Simulation summary

At the r2SCAN meta-GGA level, the (11-20) surface of SrMgAuAg (space group R3m) (9.4 Å film) shows a ⟨dNN⟩ of 2.852 Å, a slab thickness between the outermost nuclei of 7.027 Å and a minimum nearest-neighbour distance of 2.666 Å.
At the HSE06 hybrid DFT level, the (001) NiSiO₃ surface (space group C2/c, monoclinic) (7.3 Å thick) shows a ⟨dNN⟩ of 1.686 Å, a slab thickness between the outermost nuclei of 5.983 Å and a minimum nearest-neighbour distance of 1.552 Å.
According to r2SCAN meta-GGA, the (001) surface of Au3GaSn (space group P21/m) (8.6 Å film) has a ⟨dNN⟩ of 2.598 Å, a slab thickness between the outermost nuclei of 7.342 Å and a minimum nearest-neighbour distance of 2.505 Å.
According to HSE06 hybrid DFT, the (100) surface of In5PAs4 (space group Imm2) (8.6 Å film) has a ⟨dNN⟩ of 2.586 Å, a slab thickness between the outermost nuclei of 7.029 Å and a minimum nearest-neighbour distance of 2.520 Å.
At the r2SCAN meta-GGA level, the (112̄0) Rb₂HfF₆ surface (space group P3̄m1, trigonal) (6.1 Å thick) shows a ⟨dNN⟩ of 2.162 Å, a slab thickness between the outermost nuclei of 5.417 Å and a minimum nearest-neighbour distance of 1.947 Å.
At the DFT (PBEsol) level, a (001)-oriented film of TiNiAl₂ (roughly 12 angstroms thick, using the ordered phase's crystallographic axes, outermost aluminum atoms replaced by copper) shows a ⟨dNN⟩ of 2.400 Å, a thickness excluding van der Waals radii of 11.59 Å and a nearest-neighbor distance between a substituted site and the rest of the film of 2.357 Å.
At the r2SCAN meta-GGA level, the (100) Ga₄NPAs₂ surface (space group I4̄2m, tetragonal) (13.3 Å thick) shows a ⟨dNN⟩ of 2.142 Å, a slab thickness between the outermost nuclei of 11.35 Å and a minimum nearest-neighbour distance of 1.896 Å.
According to r2SCAN meta-GGA, the (100) TaPd₈ surface (space group I4/mmm, tetragonal) (8.2 Å thick) has a ⟨dNN⟩ of 2.686 Å, a slab thickness between the outermost nuclei of 6.836 Å and a minimum nearest-neighbour distance of 2.664 Å.
According to r2SCAN meta-GGA, the (10-10) surface of Pt3Bi4Te2 (space group P31m) (6.1 Å film) has a ⟨dNN⟩ of 2.680 Å, a slab thickness between the outermost nuclei of 4.658 Å and a minimum nearest-neighbour distance of 2.635 Å.
At the r2SCAN+D3(BJ) level, a freestanding sheet of MoReSe₄ (space group Pmmn, orthorhombic) (4-layer slab) shows a ⟨dNN⟩ of 2.501 Å, a thickness excluding van der Waals radii of 23.08 Å and an avg. interlayer spacing of 6.527 Å.
According to r2SCAN meta-GGA, the (010) Ba₆O₅F surface (space group C2/m, monoclinic) (5.8 Å thick) has a ⟨dNN⟩ of 2.557 Å, a slab thickness between the outermost nuclei of 4.050 Å and a minimum nearest-neighbour distance of 2.513 Å.
According to r2SCAN meta-GGA, the (100) Ca₃Zn surface (space group Pnma, orthorhombic) (3.9 Å thick) has a ⟨dNN⟩ of 3.141 Å, a slab thickness between the outermost nuclei of 3.386 Å and a minimum nearest-neighbour distance of 3.045 Å.
According to r2SCAN+rVV10, a freestanding sheet of TlNbOBr₄ (space group C2, monoclinic) (2-layer slab) has a ⟨dNN⟩ of 2.438 Å, a thickness excluding van der Waals radii of 9.879 Å and an avg. interlayer spacing of 6.244 Å.
At the DFT (PBEsol) level, a (100)-oriented film of Cd₂HgTe₃ (~14 Å slab cut parallel to {11-20} of the hexagonal parent structure, with S occupying the outermost Te sites) shows a ⟨dNN⟩ of 2.647 Å, a thickness excluding van der Waals radii of 10.98 Å and a nearest-neighbor distance between a substituted site and the rest of the film of 2.459 Å.
According to r2SCAN meta-GGA, the (10-10) surface of Cu5In (space group P-62m) (11.9 Å film) has a ⟨dNN⟩ of 2.515 Å, a slab thickness between the outermost nuclei of 10.40 Å and a minimum nearest-neighbour distance of 2.402 Å.
According to DFT (PBEsol), a (010)-oriented film of Sc₂PtPdGa₄ (roughly 8 angstroms thick, using the ordered phase's crystallographic axes, outermost gallium atoms replaced by aluminum) has a ⟨dNN⟩ of 2.563 Å, a thickness excluding van der Waals radii of 6.451 Å and a nearest-neighbor distance between a substituted site and the rest of the film of 2.477 Å.